BLYP gives the B27 FeB(001) surface (slab thickness = 4.0 Å) (remark: doubtful: it includes the strain energy of another functional's geometry) a γ$_{surf}$ of 1.95 J m-2.

PBEsol gives the hexagonal ZrTiN$_2$(11$\bar{2}$0) surface [#187] (slab thickness = 7.6 Å) a γ$_{surf}$ of 2.80 J m-2.

LDA predicts that the (10-10) surface of wurtzite ZnSe [P63mc] (10.3 Å film) (remark: doubtful: it includes the strain energy of another functional's geometry) has a γ$_{surf}$ of 0.47 J m-2. Experimentally, ZnSe (F-43m) has a surface energy of 0.6 J/m² ((110) face, fracture energy, fracture experiments).

PBEsol gives the tetragonal MgCdTe$_2$(110) surface [#122] (slab thickness = 9.1 Å) a γ$_{surf}$ of 0.31 J m-2.

PET-OMAD-S (machine-learned potential) gives the orthorhombic In$_3$PAsSb(010) surface [#44] (slab thickness = 10.9 Å) a γ$_{surf}$ of 0.50 J m-2.

PET-OMat-S (machine-learned potential) gives the Ni3Sn-type Mg$_3$Cd(0001) surface (slab thickness = 10.1 Å) a γ$_{surf}$ of 0.52 J m-2.

AM05 predicts that the hexagonal MgZnSe$_2$(10$\bar{1}$0) surface [#186] (slab thickness = 7.2 Å) has a γ$_{surf}$ of 0.40 J m-2.

PBEsol predicts that the orthorhombic TiCoSi(010) surface [#62] (slab thickness = 5.5 Å) has a γ$_{surf}$ of 2.73 J m-2.

MACE-MPA-0+D3(BJ) (machine-learned potential) predicts that the B1 AlN(001) surface (slab thickness = 4.0 Å) has a γ$_{surf}$ of 1.86 J m-2.

PET-MAD-S 1.6 (machine-learned potential) gives the rhombohedral ZnSiN$_2$(11$\bar{2}$0) surface [#160] (slab thickness = 7.7 Å) a γ$_{surf}$ of 1.25 J m-2.

MACE-MPA-0+D3(BJ) (machine-learned potential) gives the orthorhombic Ga$_3$P$_2$As(010) surface [#44] (slab thickness = 11.7 Å) a γ$_{surf}$ of 1.02 J m-2.

PBEsol predicts that the cubic MoO$_2$(001) surface [#227] (slab thickness = 8.1 Å) has a γ$_{surf}$ of 0.03 J m-2.

PBEsol predicts that the (100) facet of cassiterite (SnO$_2$) (slab thickness = 4.8 Å) has a γ$_{surf}$ of 1.29 J m-2.

rigid-ion Morse (force field) gives the (110) surface of anatase-type ZrO2 [I41/amd] (7.1 Å film) a γ$_{surf}$ of 2.67 J m-2. Measurements on ZrO2 (amorphous) find a mean surface energy of 0.7 J/m² (surface enthalpy, derived from experimental data).

optB88-vdW predicts that the (001) surface of rock-salt MnO [Fm-3m] (10.8 Å film) (remark: not the ground state) has a γ$_{surf}$ of 0.97 J m-2.

PBE predicts that the orthorhombic HfZrO$_4$(010) surface [#59] (slab thickness = 7.2 Å) has a γ$_{surf}$ of 0.91 J m-2.